Computed values

When the reaction N-SiH2(NHtBu)* + NH2 → N-SiH(NH2)(NHtBu)* + H (ligand's substitution by a radical; following N-H* + SiH2(NHtBu)2 → N-SiH2(NHtBu)* + tBuNH2; the grafted Si is bonded to one NH of the surface) on β-Si3N4(0001) surface with 6.0 NH2/nm² and 6.0 NH/nm² (1.50 nm² surface cell) is calculated with r²SCAN+rVV10, the bond distance of the new Si-N bond in the product state is 1.74 Å.

When the etch step (*Si)2(*SiI)SiI + NH3(g) → (*Si)2(*SiI)Si(NH2) + HI(g) (NH3 replacing I) on (2×1)-reconstructed Si(100) surface with each dimer atom capped by a single I (1.18 nm² surface cell) is calculated with r²SCAN+rVV10 (remark: includes the strain of a crowded layer), the product Si-N bond length (new bond) is 1.71 Å.